Computed values

- rock-salt MgO supercell with 8 of its 16 Mg atoms replaced by Be, minimum-energy arrangement found, unstressed, SG I41/a, axes of the pseudocubic cell labeled a ≤ b ≤ c, single domain, T = 0 K, fixed strain: PBEsol (remark: the same calculation in r2SCAN+rVV10 missed its lab check; the rock-salt cell is probably only metastable; the rock-salt cell is far from its ideal form; r2SCAN+rVV10 misses the rise in permittivity seen in real (Be,Mg)O films) mean zero-frequency dielectric permittivity ε(0) 8.65, a-axis static dielectric constant 8.29, static dielectric constant along b 8.83, static dielectric constant along c 8.83
- NiSi [Pnma, #62], O interstitial defect (O_i), at 1 bar O2, assuming no compound formation: RPBE on rescaled r²SCAN geometries (remark: not checked against measurements) log10 of the equilibrium concentration of dissolved O in atoms per host atom at 100 °C -10.0, log10 of the equilibrium concentration of dissolved O in atoms per host atom at 400 °C -7.6, log10 of the equilibrium concentration of dissolved O in atoms per host atom at 800 °C -6.4
- amorphous In-Ga-Zn oxide (In:Ga:Zn = 3:2:1), O atom (bonded to 3 In and 1 Ga; 3.30 Å from the defect) at interstitial H (charge -1; as a hydroxyl; nearest metals Ga at 2.4 Å, In at 2.7 Å, Ga at 2.8 Å, Ga at 3.0 Å and Ga at 3.0 Å): HSE06 on r²SCAN geometries (remark: such values missed their lab check; a learned potential made the glass; metals trap two of the electrons, and in HSE06 such forms are almost never as stable as charge +1) NQCC C_Q for ¹⁷O 2.72 MHz
- amorphous AlN network, reaction Al-N + H2S → Al-SH + H-N of one molecule with one Al-N bond, attack at the Al of one AlN4 unit, on a typical 1.97 Å bond whose leaving N is shared by 4 Al at 89°, 107° and 112° to it: r²SCAN+rVV10 (remark: this method missed its lab check on reaction energies; a learned potential made the glass; other bonds change too; the search is unsure in glasses with a metal; the molecule falls apart with no barrier) ΔGr (T = 25 °C, pi = 1 bar for every gas) 5.15 eV, ΔGr (T = 400 °C, pi = 1 bar for every gas) 5.86 eV, ΔGr (T = 900 °C, pi = 1 bar for every gas) 6.78 eV
- fcc Ir Σ7 (321)[-111] symmetrical tilt boundary containing Zn, 1 solute atom per 0.83 nm²: r²SCAN (remark: not checked against measurements) ΔE_seg,FS from substitutional bulk Ir, minimum-energy site on either fracture surface, negative if bound -1.51 eV
- amorphous Ta2O5 with 4.7 OH per nm², O atom (bonded to H and C; donating an H bond to O) of intact adsorbed acetic acid, coverage 0.79 per nm²: r²SCAN on r²SCAN+rVV10 geometries (remark: one small patch, and a learned potential made the glass; the surface is metastable, as it has a lower form; at best metastable, as a reacted form is lower) ground-state q_Bader(O) -1.21 e, q_Bader(O) with the core hole (hole charge included) -0.84 e, Bader electrons gained by the adsorbate upon core-hole creation (overestimates the charge transfer) 0.16
- wurtzite-phase Al0.67Sc0.33N (0001) layer between two grounded Ti-terminated TiN (111) contacts, 8 cation planes thick, ordered alloy with zigzag chains of the rarer cation, rock-salt TiN strained to fit the film, abrupt single-domain model, with 1 N removed and 1 O added for each outermost cation at its top interface, polarized toward the top interface: r²SCAN+rVV10 (remark: the same calculation in HSE06 missed its lab check; the electrode is strained by up to 5.6%; a band edge is near the Fermi level in r2SCAN+rVV10, so carriers may spill into the film) electron Schottky barrier height with polarization pointing away from the interface 0.46 eV, Schottky barrier for electrons ΦBn (P toward the contact) 0.05 eV, hole Schottky barrier height with polarization pointing away from the interface 2.66 eV, EF − EV at the interface that the polarisation points towards 3.07 eV
- amorphous form of Ga2O3, O atom (bonded to 3 Ga; 2.32 Å from the defect) at an O vacancy with one H 2.4 Å away (charge -1; as H on metal; the missing O was bonded to 4 Ga; the metals nearest to the vacant site are Ga at 1.2 Å, Ga at 1.5 Å, Ga at 3.2 Å, Ga at 3.4 Å and Ga at 3.4 Å): r²SCAN (remark: not checked against measurements; a learned potential made the glass; metals trap two of the electrons; without the cell's charged background, about 0.2 eV higher per unit of positive charge; with the core hole its sign may differ) initial-state oxygen 1s core-electron binding energy minus its mean value in the film without defects 0.14 eV, initial-state oxygen 1s core-electron binding energy minus that of the same atom without the defect -0.17 eV
- amorphous SiO2 with 4.1 OH per nm², band of the symmetric C-H stretch of CH3 bonded to O (the lower in wavenumber of 2 such; one mode per cell) at the reacting site after the step O-H* + O-Hf(OMe)3* → (O)2Hf(OMe)2* + MeOH (earlier: Hf(OMe)4 monomer binds at O-H and loses OMe as MeOH), 1.5 nm² cell: r²SCAN+rVV10 (remark: such values missed their lab check in r2SCAN+rVV10; one small patch, and a learned potential made the glass; the product may have lower forms) harmonic normal-mode frequency 2937 1/cm, ν_anh (Morse estimate) 2806 1/cm, harmonic frequency with H replaced by D 2108 1/cm
- ClF3 adsorbed on amorphous HfO2 with 6.7 F per nm², coverage 0.84 per nm², reacted: split into F2Cl (on Hf) and F (on Hf), 1 Cl-F bond opened: r²SCAN+rVV10 (remark: not checked against measurements; one small patch, and a learned potential made the glass; the surface is metastable, as it has a lower form; other products may be lower) reactive chemisorption energy, gas-phase reference (negative = exothermic) -2.83 eV
- bare TiN (100) substrate, surface Ti atom (bonded to 5 N, and to O of the adsorbate; level with the adsorbate-free surface's top heavy atom) beside intact adsorbed WOCl4, adsorbed at an areal density of 0.86/nm²: r²SCAN ΔSCF on r²SCAN+rVV10 geometries (remark: its lab check passed, but had no case like this) Ti 2p3/2 CLS relative to the substrate component 0.28 eV, Ti 2p3/2 XPS shift due to initial-state effects, measured from the substrate's own peak 0.31 eV, final-state term of ΔEB(Ti 2p3/2) relative to the substrate peak -0.03 eV
- reaction Zr(CH3O)(MeCp)2(CH3)* → Zr(CH3O)(MeCp)2(CH2)* + H* on Si-terminated ZrSi2(021) (axes c < a < b): r²SCAN+rVV10//rev-vdW-DF2 (remark: this method puts whole depositions too far uphill) energy change of the surface reaction, each species adsorbed on its own -0.86 eV
- wurtzite CdS [P6_3mc, #186], Re substitutional on Cd (Re_Cd): r²SCAN+rVV10 QTAIM charge of the Re atom with the defect in the +3 charge state 1.41 e, QTAIM charge of the Re atom with the defect in the +2 charge state 1.27 e, QTAIM charge of the Re atom with the defect in the +1 charge state 1.11 e
- S diffusion along the symmetric tilt grain boundary of hcp Ru with boundary plane (10-11) and tilt axis [1-210]: RPBE (remark: the same calculation in r2SCAN missed its lab check) energy of substitutional S relative to the lowest-energy S configuration there 0.00 eV, excess energy of the S_Ru–V_Ru defect complex over the most favorable S state there 1.08 eV, energy penalty for S as an interstitial or interstitialcy relative to its most stable state there 0.96 eV
- 4H-SiC [P6_3mc, #186], complex of a F substitutional on C and a Be substitutional on Si (F_C–Be_Si), 4H polytype, charge 0, spin 1/2, on the hexagonal site of Si and the quasi-cubic site of C, about C1 symmetry, nucleus: Si with 3 C at 1.83 to 1.85 Å and 1 F at 1.85 Å, 3.45 Å from the atom with the most spin: DD-PBE0 on HSE06 geometries (remark: this charge is never the stable one; the isotropic part lacks core polarization) isotropic HFCC of ²⁹Si -7.83 MHz, ²⁹Si anisotropic HFCC A_aniso (A∥ = A_iso + 2A_aniso) -5.83 MHz
- rutile TiO2 [P42/mnm], Ir on Ti's site, charge +3, spin 1, about D2h symmetry, nucleus: O with 3 Ti at 1.94 to 1.98 Å, 3.54 Å from the atom with the most spin, mean of 4 alike: r²SCAN on HSE06 geometries (remark: the ground state is unsure; in a test radical the isotropic part was over 25% off the all-electron value) ¹⁷O isotropic hyperfine coupling constant -1.74 MHz, A_dip(¹⁷O) (A∥ = A_iso + 2A_dip) -0.77 MHz
- C vacancy near the interface of nitrided SiO2 on the polar faces of 4H-SiC, 0.8 Å into the 4H-SiC from interface 2, the C face, (000-1), of 4H-SiC against nitrided SiO2, at a site bonded to 1 O + 3 Si: HSE06 (remark: one site in one model; the defect moves or rebonds away from this site; this method missed its lab check) U_eff = E(q+1) + E(q−1) − 2E(q) at q = +1 -0.21 eV
- θ-Al2O3 [C2/m, #12], complex of the Al vacancy and a N substitutional on O (V_Al–N_O), charge state +3, S = 1/2, at the Al site coordinated by 4 O (average distance 1.77 Å) and the O site coordinated by 3 Al (average distance 1.83 Å), approximately Cs symmetry: r²SCAN on HSE06 geometries total aluminum spin population 0.02 electrons, total nitrogen spin population 0.48 electrons, total oxygen spin population 0.50 electrons
- aqueous TaO(OH)2-OTaO(OH)2 + HF2⁻ reaction (Ta–O cleavage, Ta2O5 cluster model), 1 M etchant, 4 more waters treated explicitly, bond from the metal to the incoming group forms first: ωB97M-V/SMD//B3LYP-D4 (remark: this method missed its lab check; the metal has fewer neighbors than in many solids, so may react far more easily than its film; the metal may hold too few waters; ωB97M-V's barriers on metals are below measured ones; forms with a further bridge, which can be much lower, were left out) in vacuo electronic energy contribution to the free energy of activation at 25 °C 109.1 kJ mol⁻¹, continuum solvation component of the Gibbs free energy barrier at 25 °C -44.9 kJ mol⁻¹, ZPE correction to the activation free energy at 25 °C -4.6 kJ mol⁻¹, ΔH‡_thermal (25 °C, excl. ZPE) -1.6 kJ mol⁻¹, entropic contribution (−TΔS‡) to the Gibbs free energy of activation at 25 °C 2.1 kJ mol⁻¹
- PtAl2 [Fm-3m, #225], solute Zr atoms, chemical-potential range limited by precipitation of the pure elements or by vacancies forming spontaneously, without other compounds as competing phases: PBEsol on r²SCAN geometries (remark: the same calculation in r2SCAN missed its lab check) Q (V_Al mechanism, equilibrium, Pt-rich, from the most stable site) 1.96 eV, equilibrium activation energy for diffusion by the Al vacancy mechanism, relative to its most stable site (Al-rich limit) 3.26 eV
- an O vacancy with added 2 H near the interface of amorphous HfO2 on amorphous SiO2 (model 2), 0.3 Å into the amorphous HfO2 from interface 1: r²SCAN (remark: one site in one model; shallow levels aren't counted; the passivant doesn't stay bonded at the defect; includes a wider rearrangement of the stack; its depth differs with its charge) lowest-formation-energy charge state with the Fermi level at the valence band edge of amorphous HfO2 4 e, equilibrium charge state at EF = EC in a-HfO2 0.00 e
- O_i defect in amorphous In-Ga oxide, cation ratio In:Ga = 1:1, site hosting a peroxide anion at net defect charge 0, cation–O distances 1.90 Å (Ga), 2.18 and 2.53 Å (both In) for one atom, 2.13 and 2.43 Å (both In) for the other: HSE06 (relaxed in HSE06) (remark: a learned potential made the glass; not checked against measurements, and a related check on crystals missed; one site in one model; a lower form of another sort isn't counted) double acceptor level (-/2-) below Ec 1.56 eV, double acceptor level (-/2-) above Ev 1.07 eV
- wurtzite GaN [P6_3mc, #186], Cd substitutional on Ga (Cd_Ga), charge 0, spin 1/2, about Cs symmetry, nucleus: Ga with 4 N at 1.94 to 1.95 Å, 1.95 Å from the atom with the most spin: r²SCAN on HSE06 geometries (remark: the isotropic part lacks core polarization; in a test radical the isotropic part was over 25% off the all-electron value) A_iso(⁶⁹Ga) -70.8 MHz, dipolar hyperfine coupling T(⁶⁹Ga) (A∥ = A_iso + 2T) 1.55 MHz
- MoS2, PKA on the Mo sublattice, 2H polytype, 6-fold S-coordinated, 150-atom supercell at 0 K, r2SCAN+rVV10 lattice constants, recoil along [-1 0.5 0.5 0.29], 24° from the nearest bond direction, impact parameter 1.0 Å to the S atom 2.2 Å ahead, single trajectory at a 20.6 eV recoil: PBEsol on r²SCAN geometries (remark: not checked against measurements) trajectory maximum of E_pot − E_pot(perfect crystal) 15.12 eV